| compound | system | method | average length of the stretching bonds [Å] |
|---|---|---|---|
| α-cristobalite SiO2(101) with 4.9 single silanols per nm² | band of the Si-O stretch of OH bonded to Si (mixed with the motion of the slab's own bonds; the lower in wavenumber of 2 such; one mode per cell) at the reacting site before the step O-HfCl3* + H2O → O-HfCl2(OH)* + HCl (earlier: HfCl4 binds at O-H and loses Cl as HCl), 1.6 nm² cell | PBEsol | 1.643 |